DFT-PBEsol run on CuKSe (space group No. 194), As_Se center, site fraction 1/8 finished: substitution energy E_sub = 1.3 eV
DFT-HSE06 run on RbTlC2O6 (space group R-3), neutral He interstitial, 40-atom cell finished: calculated largest eigenvalue gap in the neighborhood of the Fermi level = 3.392 eV, calculated energy of the lowest unoccupied state relative to the highest occupied state = 3.392 eV
PBEsol+SOC run on AlBa2In5Mn2 (space group No. 139) (remark: not the ground state) finished: net spin moment = 0.3 μ_B/atom
DFT-HSE06 run on CaLaCuTe3 (space group P21/m), (010) surface, 6.4 Å film finished: mean nearest-neighbor separation = 2.817 angstrom, film thickness (nucleus to nucleus) = 5.623 angstrom, minimum distance between any two atoms = 2.545 angstrom
MACE-MPA-0 (machine-learned potential) run on SrCa3Zn8 (space group Cm), neutral N interstitial, 36-atom cell, from the pure elements finished: defect formation enthalpy ΔHf = -0.2 eV
PBEsol+D3 run on BrCl3Li8O2 (space group No. 38) finished: volume per atom = 13 A^3/atom
r2SCAN+rVV10 run on Ag2InMg8 (space group No. 44), Ga_In center, site fraction 1/4 finished: DOS within ~0.4 eV of EF = 0.296 states/eV per atom
DFT-PBEsol run on AlMoRu2, slab model of the (110) surface, approx. thickness 8 Å, Pt instead of the outermost Ru finished: vacuum work function = 4.8 eV
HSE03+SOC run on NbPt2 (space group No. 71) finished: calculated energy gap = 0.0 eV
MS-B86bl run on FeScZr2 (space group No. 99), Ta_Zr center (13-fold site), site fraction 1/16 finished: DOS within ~0.4 eV of EF = 0.858 states/eV per atom
DFT-PBEsol run on TiPd6Bi (space group P4/mmm), neutral Ti-on-Bi antisite, 32-atom cell finished: DOS within ~0.4 eV of EF = 0.471 states/eV per atom
SG4 run on B3Ir (space group No. 187), (11-20)-oriented surface, d_slab = 4.4 Å finished: vacuum work function = 5.3 eV
MS-PBEl run on Pd5SeSnTe (space group No. 65) (remark: doubtful: it includes the strain energy of another functional's geometry) finished: ΔEf = -0.5 eV per atom
DFT-r2SCAN run on Cu2RuY8 (space group No. 12), (1 1 0)-oriented surface, d_slab = 9.6 Å finished: mean nearest-neighbor separation = 2.761 angstrom, film thickness (nucleus to nucleus) = 9.113 angstrom, minimum distance between any two atoms = 2.628 angstrom
AM05 run on Hf6STe (space group No. 23) (remark: doubtful: it includes the strain energy of another functional's geometry) finished: energy of mixing ΔE_mix (reference states: Hf3Te and Hf3S, both in space group I-4) = 23.85 meV atom⁻¹
DFT-r2SCAN run on Ir2ScZr (space group No. 123) finished: volume per atom = 17 A^3/atom